LaPd2Sb2 (#129), geometry optimized at the r²SCAN level by LAK + Boltzmann transport with a constant mean free path (remark: the same calculation in r2SCAN missed its lab check) -> weak-field ordinary Hall coefficient at 295 K with the magnetic field along the a axis 4.27 ×10⁻¹⁰ m³/C, initial slope dρ_H/dB of the ordinary Hall resistivity at 295 K for B ∥ c (negative if electron-like) -0.170 ×10⁻¹⁰ m³/C, direction-averaged ordinary low-field Hall coefficient RH at 295 K (negative for electrons) 2.79 ×10⁻¹⁰ m³/C
niobium tin carbide MAX phase, geometry optimized at the r²SCAN level by HSE06 + Boltzmann transport with a constant mean free path (remark: the same calculation in r2SCAN missed its lab check; a component's sign depends on the scattering that is assumed) -> weak-field ordinary Hall coefficient at 295 K with the magnetic field along the a axis -3.77 ×10⁻¹⁰ m³/C, initial slope dρ_H/dB of the ordinary Hall resistivity at 295 K for B ∥ c (negative if electron-like) 0.895 ×10⁻¹⁰ m³/C, direction-averaged ordinary low-field Hall coefficient RH at 295 K (negative for electrons) -2.21 ×10⁻¹⁰ m³/C
LiS6Ti3 (#164), geometry optimized at the r²SCAN level by HSE06 + Boltzmann transport with a constant mean free path (remark: the same calculation in r2SCAN missed its lab check; without dispersion, so weakly bound layers or chains may lie too far apart; so anisotropic that a polycrystal's value can lie far from the mean; numerically unsure, as it hardly conducts in one direction) -> weak-field ordinary Hall coefficient at 295 K with the magnetic field along the a axis -7.35 ×10⁻¹⁰ m³/C, initial slope dρ_H/dB of the ordinary Hall resistivity at 295 K for B ∥ c (negative if electron-like) -8.97 ×10⁻¹⁰ m³/C, direction-averaged ordinary low-field Hall coefficient RH at 295 K (negative for electrons) -7.89 ×10⁻¹⁰ m³/C
NiGa5 (I4/mcm), r2SCAN structure by r²SCAN + Boltzmann transport with a constant mean free path (remark: this method missed its lab check; the mean Hall coefficient's sign depends on the scattering that is assumed; the bands' parts of the mean Hall coefficient nearly cancel, so unequal scattering could change even its sign; so anisotropic that a polycrystal's value can lie far from the mean) -> weak-field ordinary Hall coefficient at 295 K with the magnetic field along the a axis 0.337 ×10⁻¹⁰ m³/C, initial slope dρ_H/dB of the ordinary Hall resistivity at 295 K for B ∥ c (negative if electron-like) -5.42 ×10⁻¹⁰ m³/C, direction-averaged ordinary low-field Hall coefficient RH at 295 K (negative for electrons) -1.58 ×10⁻¹⁰ m³/C
AuCa (#63), axes a < c < b by r²SCAN + Boltzmann transport with electron-phonon scattering (remark: this method missed its lab check on Hall coefficients for a constant mean free path) -> weak-field ordinary Hall coefficient at 295 K with the magnetic field along the a axis -0.983 ×10⁻¹⁰ m³/C, low-field ordinary Hall constant at 295 K for a field applied along the b direction (positive if hole-like) 0.381 ×10⁻¹⁰ m³/C, initial slope dρ_H/dB of the ordinary Hall resistivity at 295 K for B ∥ c (negative if electron-like) 0.638 ×10⁻¹⁰ m³/C, direction-averaged ordinary low-field Hall coefficient RH at 295 K (negative for electrons) 0.012 ×10⁻¹⁰ m³/C
anti-CdI2-type Ti2O (P-3m1) by PBEsol + Boltzmann transport with electron-phonon scattering (remark: the same calculation in r2SCAN missed its lab check on Hall coefficients for a constant mean free path) -> weak-field ordinary Hall coefficient at 295 K with the magnetic field along the a axis -5.43 ×10⁻¹⁰ m³/C, initial slope dρ_H/dB of the ordinary Hall resistivity at 295 K for B ∥ c (negative if electron-like) -3.14 ×10⁻¹⁰ m³/C, direction-averaged ordinary low-field Hall coefficient RH at 295 K (negative for electrons) -4.67 ×10⁻¹⁰ m³/C, phonon-limited μH at 295 K (from directional averages) 21 cm²/(V s)
Au3K2 (#71), r2SCAN-optimized geometry with lattice parameters a < b < c by HSE06 + Boltzmann transport with a constant relaxation time (remark: the same calculation in r2SCAN missed its lab check on Hall coefficients for a constant mean free path; a component's sign depends on the scattering that is assumed; so anisotropic that a polycrystal's value can lie far from the mean) -> weak-field ordinary Hall coefficient at 295 K with the magnetic field along the a axis -3.51 ×10⁻¹⁰ m³/C, low-field ordinary Hall constant at 295 K for a field applied along the b direction (positive if hole-like) -4.24 ×10⁻¹⁰ m³/C, initial slope dρ_H/dB of the ordinary Hall resistivity at 295 K for B ∥ c (negative if electron-like) 0.308 ×10⁻¹⁰ m³/C, direction-averaged ordinary low-field Hall coefficient RH at 295 K (negative for electrons) -2.48 ×10⁻¹⁰ m³/C
Ca3Ni4Ga4 (I-43m), r2SCAN structure by r²SCAN + Boltzmann transport with a constant mean free path (remark: this method missed its lab check; the bands' parts of the mean Hall coefficient nearly cancel, so unequal scattering could change even its sign) -> ordinary Hall coefficient for ωcτ ≪ 1 at 295 K (RH < 0 for electrons) -3.64 ×10⁻¹⁰ m³/C
BaCu (#194), geometry optimized at the r²SCAN level by LAK + Boltzmann transport with a constant relaxation time (remark: the same calculation in r2SCAN missed its lab check on Hall coefficients for a constant mean free path; without dispersion, so weakly bound layers or chains may lie too far apart; a component's sign depends on the scattering that is assumed) -> weak-field ordinary Hall coefficient at 295 K with the magnetic field along the a axis -0.829 ×10⁻¹⁰ m³/C, initial slope dρ_H/dB of the ordinary Hall resistivity at 295 K for B ∥ c (negative if electron-like) -2.25 ×10⁻¹⁰ m³/C, direction-averaged ordinary low-field Hall coefficient RH at 295 K (negative for electrons) -1.30 ×10⁻¹⁰ m³/C
Mo6Se8Sn Chevrel phase, geometry optimized at the r²SCAN level by r²SCAN + Boltzmann transport with a constant mean free path (remark: this method missed its lab check; the mean Hall coefficient's sign depends on the scattering that is assumed; the bands' parts of the mean Hall coefficient nearly cancel, so unequal scattering could change even its sign) -> weak-field ordinary Hall coefficient at 295 K with the magnetic field along the a axis 6.45 ×10⁻¹⁰ m³/C, initial slope dρ_H/dB of the ordinary Hall resistivity at 295 K for B ∥ c (negative if electron-like) -2.01 ×10⁻¹⁰ m³/C, direction-averaged ordinary low-field Hall coefficient RH at 295 K (negative for electrons) 3.63 ×10⁻¹⁰ m³/C
AlLuPd (#189), geometry optimized at the r²SCAN level by r²SCAN+SOC + Boltzmann transport with a constant relaxation time (remark: the same calculation in r2SCAN missed its lab check on Hall coefficients for a constant mean free path; so anisotropic that a polycrystal's value can lie far from the mean) -> weak-field ordinary Hall coefficient at 295 K with the magnetic field along the a axis 2.29 ×10⁻¹⁰ m³/C, initial slope dρ_H/dB of the ordinary Hall resistivity at 295 K for B ∥ c (negative if electron-like) 1.56 ×10⁻¹⁰ m³/C, direction-averaged ordinary low-field Hall coefficient RH at 295 K (negative for electrons) 2.05 ×10⁻¹⁰ m³/C
A15 IrNb3, geometry optimized at the r²SCAN level by HSE06 + Boltzmann transport with a constant relaxation time (remark: the same calculation in r2SCAN missed its lab check on Hall coefficients for a constant mean free path; the mean Hall coefficient's sign depends on the scattering that is assumed) -> ordinary Hall coefficient for ωcτ ≪ 1 at 295 K (RH < 0 for electrons) 0.475 ×10⁻¹⁰ m³/C
C2WY (#62), r2SCAN-relaxed structure, b < a < c by HSE06 + Boltzmann transport with a constant relaxation time (remark: the same calculation in r2SCAN missed its lab check on Hall coefficients for a constant mean free path; the mean Hall coefficient's sign depends on the scattering that is assumed; so anisotropic that a polycrystal's value can lie far from the mean) -> weak-field ordinary Hall coefficient at 295 K with the magnetic field along the a axis 2.51 ×10⁻¹⁰ m³/C, low-field ordinary Hall constant at 295 K for a field applied along the b direction (positive if hole-like) -8.64 ×10⁻¹⁰ m³/C, initial slope dρ_H/dB of the ordinary Hall resistivity at 295 K for B ∥ c (negative if electron-like) 7.10 ×10⁻¹⁰ m³/C, direction-averaged ordinary low-field Hall coefficient RH at 295 K (negative for electrons) 0.323 ×10⁻¹⁰ m³/C
YNi12B6 (R-3m), r2SCAN structure by r²SCAN+SOC + Boltzmann transport with a constant mean free path (remark: the same calculation in r2SCAN missed its lab check) -> weak-field ordinary Hall coefficient at 295 K with the magnetic field along the a axis -0.977 ×10⁻¹⁰ m³/C, initial slope dρ_H/dB of the ordinary Hall resistivity at 295 K for B ∥ c (negative if electron-like) 1.02 ×10⁻¹⁰ m³/C, direction-averaged ordinary low-field Hall coefficient RH at 295 K (negative for electrons) -0.311 ×10⁻¹⁰ m³/C
Ge6Lu4Rh7 (#229), geometry optimized at the r²SCAN level by r²SCAN + Boltzmann transport with a constant relaxation time (remark: this method missed its lab check on Hall coefficients for a constant mean free path; the mean Hall coefficient's sign depends on the scattering that is assumed) -> ordinary Hall coefficient for ωcτ ≪ 1 at 295 K (RH < 0 for electrons) -0.191 ×10⁻¹⁰ m³/C
ScNi (Pm-3m), r2SCAN structure by LAK + Boltzmann transport with a constant mean free path (remark: the same calculation in r2SCAN missed its lab check) -> ordinary Hall coefficient for ωcτ ≪ 1 at 295 K (RH < 0 for electrons) -0.312 ×10⁻¹⁰ m³/C
CuScSi (#62), r2SCAN-relaxed structure, b < a < c by PBEsol + Boltzmann transport with a constant relaxation time (remark: the same calculation in r2SCAN missed its lab check on Hall coefficients for a constant mean free path) -> weak-field ordinary Hall coefficient at 295 K with the magnetic field along the a axis 4.99 ×10⁻¹⁰ m³/C, low-field ordinary Hall constant at 295 K for a field applied along the b direction (positive if hole-like) -2.79 ×10⁻¹⁰ m³/C, initial slope dρ_H/dB of the ordinary Hall resistivity at 295 K for B ∥ c (negative if electron-like) 11.5 ×10⁻¹⁰ m³/C, direction-averaged ordinary low-field Hall coefficient RH at 295 K (negative for electrons) 4.55 ×10⁻¹⁰ m³/C
P7Ru12Sc2 (#174), geometry optimized at the r²SCAN level by r²SCAN+SOC + Boltzmann transport with a constant mean free path (remark: the same calculation in r2SCAN missed its lab check; so anisotropic that a polycrystal's value can lie far from the mean) -> weak-field ordinary Hall coefficient at 295 K with the magnetic field along the a axis 5.32 ×10⁻¹⁰ m³/C, initial slope dρ_H/dB of the ordinary Hall resistivity at 295 K for B ∥ c (negative if electron-like) 6.11 ×10⁻¹⁰ m³/C, direction-averaged ordinary low-field Hall coefficient RH at 295 K (negative for electrons) 5.59 ×10⁻¹⁰ m³/C
Ga2LaNi (#65), r2SCAN-relaxed structure, a < c < b by PBEsol + Boltzmann transport with a constant relaxation time (remark: the same calculation in r2SCAN missed its lab check on Hall coefficients for a constant mean free path; so anisotropic that a polycrystal's value can lie far from the mean) -> weak-field ordinary Hall coefficient at 295 K with the magnetic field along the a axis 0.853 ×10⁻¹⁰ m³/C, low-field ordinary Hall constant at 295 K for a field applied along the b direction (positive if hole-like) 1.09 ×10⁻¹⁰ m³/C, initial slope dρ_H/dB of the ordinary Hall resistivity at 295 K for B ∥ c (negative if electron-like) 2.58 ×10⁻¹⁰ m³/C, direction-averaged ordinary low-field Hall coefficient RH at 295 K (negative for electrons) 1.51 ×10⁻¹⁰ m³/C
alpha-zirconium diantimonide, structure optimized with r2SCAN, axes chosen so that b > a > c by LAK + Boltzmann transport with a constant relaxation time (remark: the same calculation in r2SCAN missed its lab check on Hall coefficients for a constant mean free path; the mean Hall coefficient's sign depends on the scattering that is assumed; so anisotropic that a polycrystal's value can lie far from the mean) -> weak-field ordinary Hall coefficient at 295 K with the magnetic field along the a axis -18.5 ×10⁻¹⁰ m³/C, low-field ordinary Hall constant at 295 K for a field applied along the b direction (positive if hole-like) -6.94 ×10⁻¹⁰ m³/C, initial slope dρ_H/dB of the ordinary Hall resistivity at 295 K for B ∥ c (negative if electron-like) -57.3 ×10⁻¹⁰ m³/C, direction-averaged ordinary low-field Hall coefficient RH at 295 K (negative for electrons) -27.6 ×10⁻¹⁰ m³/C
delta-Al3Pd2, geometry optimized at the r²SCAN level by r²SCAN+SOC + Boltzmann transport with a constant relaxation time (remark: the same calculation in r2SCAN missed its lab check on Hall coefficients for a constant mean free path) -> weak-field ordinary Hall coefficient at 295 K with the magnetic field along the a axis 2.83 ×10⁻¹⁰ m³/C, initial slope dρ_H/dB of the ordinary Hall resistivity at 295 K for B ∥ c (negative if electron-like) 3.99 ×10⁻¹⁰ m³/C, direction-averaged ordinary low-field Hall coefficient RH at 295 K (negative for electrons) 3.22 ×10⁻¹⁰ m³/C
shandite-type In2Rh3S2, geometry optimized at the r²SCAN level by PBEsol + Boltzmann transport with a constant relaxation time (remark: the same calculation in r2SCAN missed its lab check on Hall coefficients for a constant mean free path) -> weak-field ordinary Hall coefficient at 295 K with the magnetic field along the a axis 6.08 ×10⁻¹⁰ m³/C, initial slope dρ_H/dB of the ordinary Hall resistivity at 295 K for B ∥ c (negative if electron-like) 9.12 ×10⁻¹⁰ m³/C, direction-averaged ordinary low-field Hall coefficient RH at 295 K (negative for electrons) 7.10 ×10⁻¹⁰ m³/C
orthorhombic NiSiTi, r2SCAN-relaxed structure, b < a < c by PBEsol + Boltzmann transport with a constant mean free path (remark: the same calculation in r2SCAN missed its lab check) -> weak-field ordinary Hall coefficient at 295 K with the magnetic field along the a axis -126 ×10⁻¹⁰ m³/C, low-field ordinary Hall constant at 295 K for a field applied along the b direction (positive if hole-like) 42.7 ×10⁻¹⁰ m³/C, initial slope dρ_H/dB of the ordinary Hall resistivity at 295 K for B ∥ c (negative if electron-like) 33.1 ×10⁻¹⁰ m³/C, direction-averaged ordinary low-field Hall coefficient RH at 295 K (negative for electrons) -16.8 ×10⁻¹⁰ m³/C
Rh (Fm-3m), r2SCAN structure by HSE06 + Boltzmann transport with a constant mean free path (remark: the same calculation in r2SCAN missed its lab check) -> ordinary Hall coefficient for ωcτ ≪ 1 at 295 K (RH < 0 for electrons) -0.026 ×10⁻¹⁰ m³/C
PSb3Zr5 (#193), geometry optimized at the r²SCAN level by r²SCAN+SOC + Boltzmann transport with a constant mean free path (remark: the same calculation in r2SCAN missed its lab check) -> weak-field ordinary Hall coefficient at 295 K with the magnetic field along the a axis -3.24 ×10⁻¹⁰ m³/C, initial slope dρ_H/dB of the ordinary Hall resistivity at 295 K for B ∥ c (negative if electron-like) -12.0 ×10⁻¹⁰ m³/C, direction-averaged ordinary low-field Hall coefficient RH at 295 K (negative for electrons) -6.17 ×10⁻¹⁰ m³/C
Hg2Sr (#191), geometry optimized at the r²SCAN level by r²SCAN+SOC + Boltzmann transport with a constant mean free path (remark: the same calculation in r2SCAN missed its lab check; the lattice has imaginary phonons at 295 K in one or more functionals; a component's sign depends on the scattering that is assumed) -> weak-field ordinary Hall coefficient at 295 K with the magnetic field along the a axis -0.089 ×10⁻¹⁰ m³/C, initial slope dρ_H/dB of the ordinary Hall resistivity at 295 K for B ∥ c (negative if electron-like) 9.24 ×10⁻¹⁰ m³/C, direction-averaged ordinary low-field Hall coefficient RH at 295 K (negative for electrons) 3.02 ×10⁻¹⁰ m³/C
ScAgSn (P-62m), r2SCAN structure by PBEsol + Boltzmann transport with a constant relaxation time (remark: the same calculation in r2SCAN missed its lab check on Hall coefficients for a constant mean free path; so anisotropic that a polycrystal's value can lie far from the mean) -> weak-field ordinary Hall coefficient at 295 K with the magnetic field along the a axis -5.54 ×10⁻¹⁰ m³/C, initial slope dρ_H/dB of the ordinary Hall resistivity at 295 K for B ∥ c (negative if electron-like) 64.0 ×10⁻¹⁰ m³/C, direction-averaged ordinary low-field Hall coefficient RH at 295 K (negative for electrons) 17.6 ×10⁻¹⁰ m³/C
LaPdPb (P-62m), r2SCAN structure by r²SCAN+SOC + Boltzmann transport with a constant mean free path (remark: the same calculation in r2SCAN missed its lab check; so anisotropic that a polycrystal's value can lie far from the mean) -> weak-field ordinary Hall coefficient at 295 K with the magnetic field along the a axis 3.12 ×10⁻¹⁰ m³/C, initial slope dρ_H/dB of the ordinary Hall resistivity at 295 K for B ∥ c (negative if electron-like) -22.3 ×10⁻¹⁰ m³/C, direction-averaged ordinary low-field Hall coefficient RH at 295 K (negative for electrons) -5.37 ×10⁻¹⁰ m³/C
Heusler AlHfPd2 (#225), geometry optimized at the r²SCAN level by HSE06 + Boltzmann transport with a constant relaxation time (remark: the same calculation in r2SCAN missed its lab check on Hall coefficients for a constant mean free path; the lattice has imaginary phonons at 295 K in one or more functionals) -> ordinary Hall coefficient for ωcτ ≪ 1 at 295 K (RH < 0 for electrons) 0.532 ×10⁻¹⁰ m³/C
Mg3In (R-3m), r2SCAN structure by HSE06 + Boltzmann transport with a constant mean free path (remark: the same calculation in r2SCAN missed its lab check) -> weak-field ordinary Hall coefficient at 295 K with the magnetic field along the a axis 1.11 ×10⁻¹⁰ m³/C, initial slope dρ_H/dB of the ordinary Hall resistivity at 295 K for B ∥ c (negative if electron-like) -1.93 ×10⁻¹⁰ m³/C, direction-averaged ordinary low-field Hall coefficient RH at 295 K (negative for electrons) 0.098 ×10⁻¹⁰ m³/C
Hf2Ag (I4/mmm), r2SCAN structure by LAK + Boltzmann transport with a constant relaxation time (remark: the same calculation in r2SCAN missed its lab check on Hall coefficients for a constant mean free path) -> weak-field ordinary Hall coefficient at 295 K with the magnetic field along the a axis 7.68 ×10⁻¹⁰ m³/C, initial slope dρ_H/dB of the ordinary Hall resistivity at 295 K for B ∥ c (negative if electron-like) 2.32 ×10⁻¹⁰ m³/C, direction-averaged ordinary low-field Hall coefficient RH at 295 K (negative for electrons) 5.90 ×10⁻¹⁰ m³/C
AuSbTl (#33), structure optimized with r2SCAN, axes chosen so that b > a > c by r²SCAN+SOC + Boltzmann transport with a constant relaxation time (remark: the same calculation in r2SCAN missed its lab check on Hall coefficients for a constant mean free path; without dispersion, so weakly bound layers or chains may lie too far apart; so anisotropic that a polycrystal's value can lie far from the mean) -> weak-field ordinary Hall coefficient at 295 K with the magnetic field along the a axis 32.2 ×10⁻¹⁰ m³/C, low-field ordinary Hall constant at 295 K for a field applied along the b direction (positive if hole-like) 22.1 ×10⁻¹⁰ m³/C, initial slope dρ_H/dB of the ordinary Hall resistivity at 295 K for B ∥ c (negative if electron-like) 30.5 ×10⁻¹⁰ m³/C, direction-averaged ordinary low-field Hall coefficient RH at 295 K (negative for electrons) 28.3 ×10⁻¹⁰ m³/C